First-principles data

## InN (indium mononitride), (11$\bar{2}$0) surface, 7.2 Å film
GGA-PBE results
ionization energy: 5.33 eV

## NiFeSb in R3m, neutral iron vacancy (VFe), 24-atom cell
BLYP results
remark: doubtful: the moment doesn't fit the electron count, so bands are partly filled on this k-mesh
net spin moment of the cell: 3.75 μB
largest spin moment on one atom: 3.020 μB